With PBEsol, we obtain for C diffusion along the Σ5 (210)[001] symmetric tilt grain boundary in fcc Rh (remark: the same calculation in r2SCAN missed its lab check) a segregation energy from its most stable site in bulk Rh (negative if bound) of -1.09 eV.